crystal & symmetry & system & functional & result & experimental value \\
\hline
orthorhombic calcium metagermanate perovskite & - & - & r2SCAN+U & crystal density 5.15 g/cm³ & density 5.17 g/cm³ (perovskite) \\
filled skutterudite Ru4LaAs12 & - & - & r2SCAN & atomic volume 18.4 Å³/atom & - \\
spinel zinc cobaltite & - & - & r2SCAN, at 300 K with vibrations & vibrationally corrected r²SCAN volume at room temperature 9.44 Å³/atom & - \\
Cd2P2Se6 & C2/m & - & r2SCAN+rVV10 & enthalpy of formation -0.41 eV per atom & - \\
Rh2Ca3(001) surface & #139 & - & r2SCAN & E_surf 0.32 J/m^2 & - \\
Co3Mn5 & #229 & - & r2SCAN & calculated bandgap 0.00 eV & - \\
W2MoMn3B4 & Amm2 & double counting: fixed, kelvin: 600 & r2SCAN+DMFT at 600 K with a fixed double counting & magnetic-ion character at the poorer band edge in DMFT, set to 0 if gapless or if a wide band determines the gap 0.00 % & - \\
Ba6Rb2Sb5HO & #140 & - & r2SCAN & enthalpy of formation -1.29 eV per atom & - \\